{"formula": "ThSi2-type yttrium disilicide", "case": "gold substitutional on silicon, 1-in-20 replacement", "xc": "DFT (r2SCAN)", "DOS within ~0.4 eV of E_F [states/eV per atom]": 0.390}
{"formula": "PdScP", "sg": "No. 62", "case": "(001) face, film thickness 3.7 Å", "xc": "DFT (r2SCAN)", "conduction band minimum below the vacuum level [eV]": 3.52}
{"formula": "In₃Sr₂", "sg": "No. 12", "case": "silver substitutional on indium (9-fold site), 1-in-18 replacement", "xc": "DFT (r2SCAN)", "substitution energy [eV]": 0.46}
{"formula": "Ga₃Zn₂Ca", "sg": "No. 191", "case": "aluminum substitutional on zinc, 1-in-12 replacement", "xc": "DFT-PBEsol", "DOS within ~0.4 eV of E_F [states/eV per atom]": 0.349}
{"formula": "PdAu4In", "case": "(100) film, about 9 Å thick (on the ordered crystal's own axes), with Ni for the outermost Au", "xc": "DFT-PBEsol", "magnetization M [μ_B/atom]": 0.02}
{"formula": "Al₈Cu₃Ag₂", "sg": "No. 65", "case": "neutral silver on the copper site (14-fold site), calculated in a cell of 26 atoms", "xc": "HISS", "DOS within ~0.4 eV of E_F [states/eV per atom]": 0.206}
{"formula": "Ir₃MnLa₂Si₄", "sg": "No. 115", "xc": "HISS", "DOS within ~0.4 eV of E_F [states/eV per atom]": 0.426, "spin polarisation in the vicinity of the Fermi level [%]": 2.60, "maximum spin magnetic moment on a single atom [μB]": 4.156}
{"formula": "W4Pt4Ag3Au", "sg": "I4mm", "xc": "EAM (force field)", "G_Hill [GPa]": 31.16, "Young's modulus E in the Hill approximation [GPa]": 86.82, "maximum phonon frequency at Γ (simulation cell) [1/cm]": 172.2, "enthalpy of mixing ΔH_mix from the P4/nmm end members WPtAg and WPtAu [meV atom⁻¹]": -2.851, "Poisson's ratio (Voigt–Reuss–Hill average)": 0.393, "longitudinal sound velocity v_l (polycrystalline) [km/s]": 3.206}
{"formula": "HgPbBaO₂Br₂", "sg": "No. 8", "case": "lithium substitutional on mercury, 1-in-4 replacement", "xc": "DFT (r2SCAN)", "unit cell dimension a [Å]": 11.94, "cell parameter along the b axis [Å]": 4.126, "c-axis length [Å]": 8.314, "average bond length at the dopant site (2 nearest neighbors) [Å]": 1.927, "volumetric strain based on volume per atom [%]": -1.839}
{"formula": "AlZn₂PdPt₂Ti₃", "sg": "No. 38", "case": "(010) face, film thickness 12.8 Å", "xc": "r2SCAN+SOC", "remark": "doubtful: it includes the strain energy of another functional's geometry", "specific surface energy [J/m^2]": 2.27}
{"formula": "alpha-NiK₃O₂", "xc": "hybrid DFT (HSE06)", "calculated largest energy gap near the Fermi level [eV]": 2.630, "calculated energy separation between the highest filled and lowest empty states [eV]": 2.630, "maximum spin magnetic moment on a single atom [μB]": 0.942}
{"formula": "Sn₂TiZr₂Se₁₀", "sg": "No. 156", "xc": "r2SCAN+D3(BJ)", "unit cell dimension a [Å]": 3.760, "c-axis length [Å]": 30.81}
{"formula": "ReMoNb₂Se₈", "sg": "No. 25", "xc": "MS-B86bl", "DOS within ~0.4 eV of E_F [states/eV per atom]": 0.472}
{"formula": "Ga5Al3As6Sb2", "sg": "Pm", "xc": "AM05", "calculated largest energy gap near the Fermi level [eV]": 0.459, "calculated energy separation between the highest filled and lowest empty states [eV]": 0.459}
{"formula": "Fe₃RuY₂", "sg": "No. 194", "xc": "DFT (LDA)", "DOS within ~0.4 eV of E_F [states/eV per atom]": 1.134, "spin polarisation in the vicinity of the Fermi level [%]": -18.81, "maximum spin magnetic moment on a single atom [μB]": 1.493}
{"formula": "tetragonal lanthanum vanadate", "case": "ruthenium substitutional on vanadium, 1-in-6 replacement", "xc": "PBEsol+SOC", "total spin magnetic moment of the cell [μB]": 0.987, "maximum spin magnetic moment on a single atom [μB]": 0.595, "magnitude of the largest atomic orbital magnetic moment [μB]": 0.002}
{"formula": "Cu₂BeSiSe₄", "sg": "No. 121", "xc": "DFT (r2SCAN)", "unit cell dimension a [Å]": 5.314, "c-axis length [Å]": 11.17}
{"formula": "V5MoMn4", "sg": "P4/mmm", "case": "(110) surface, 8.1 Å film", "xc": "HISS", "calculated bandgap [eV]": 0.00}
{"formula": "Bi₂In₃Ca", "sg": "No. 15", "case": "(100) face, film thickness 10.6 Å", "xc": "HISS", "remark": "doubtful", "DOS within ~0.2 eV of E_F [states/eV per atom]": 0.359}
{"formula": "Al₅InAs₆", "sg": "No. 5", "case": "(100) face, film thickness 6.1 Å", "xc": "r2SCAN+D4", "ionization potential (IP) [eV]": 5.65}
{"formula": "Tl2ZrF6", "sg": "P-3m1", "case": "(10-10) surface, 15.8 Å film", "xc": "vdW-DF3-opt2", "ionization potential (IP) [eV]": 7.59}
{"formula": "Nb10Si6C", "sg": "P-31m", "case": "neutral Nb vacancy (site 2 of 3), 34-atom cell, from the pure elements", "xc": "PET-OMAD-S (machine-learned potential)", "E_f [eV]": 1.79}
{"formula": "trizinc diantimonide (Zn₃Sb₂)", "sg": "No. 2", "case": "(100) face, film thickness 16.9 Å", "xc": "hybrid DFT (HSE06)", "ionization potential (IP) [eV]": 4.70}
{"formula": "CuAg₅", "sg": "No. 164", "case": "(112̄0) face, film thickness 8.5 Å", "xc": "EAM (force field)", "specific surface energy [J/m^2]": 1.12}